First-principles data

1. Fe$_3$Ga$_2$, (10-11) film, ~8 Å thick, outermost Fe replaced by Cu: HSE (remark: doubtful) electron work function 4.34 eV
2. Ir$_2$PtNiAl$_4$ (110) surface (space group P4mm), thickness t = 8.3 Å: r2SCAN+rVV10 electron work function 5.05 eV
3. Rh$_2$Ni$_3$, (001) film, approx. thickness: 13 Å, orientation: {110} (parent cubic basis), substitution: Pt for outermost Ni: GGA-PBEsol electron work function 5.63 eV
4. Zr$_4$PdAu (110) surface (space group P4/mmm), thickness t = 4.7 Å: GGA-PBEsol electron work function 3.97 eV
5. As (space group P$\bar{3}$m1), sheet, 4L: rVV10 electron work function 4.51 eV; vs measured: As (R-3m): work function = 4.79 eV (photoelectric)
6. Au5Sn (space group R32), (10-10) surface, 5.9 Å film: r²SCAN electron work function 4.79 eV
7. Zr$_3$TaTe$_8$ (space group R$\bar{3}$m), sheet, 1-layer: optPBE-vdW (remark: doubtful) electron work function 4.83 eV
8. Co$_2$Ag$_2$Cu (11$\bar{2}$0) surface (space group R3m), thickness t = 4.0 Å: GGA-PBEsol electron work function 4.47 eV